AlAs4Ga2In [No. 82] | r²SCAN | volume per atom 24 Å³ per atom